First-principles data

K2LiGaF6 (Fm-3m), Li on K's site by r²SCAN with HSE06 band edges → ZPL energy for electron capture by the +1 charge state 7.28 eV, lattice reorganization energy λ (e⁻ capture, initial q = +1) 3.72 eV, mean phonon energy E$_{ph}$ for capture of an electron by the +1 charge state 39 meV, lower limit of the Huang-Rhys parameter for electron capture at q = +1 95.9, classical CC-diagram barrier to nonradiative electron trapping by a defect of charge +1 0.85 eV, peak photon energy emitted if electron capture by the +1 charge state is radiative 3.56 eV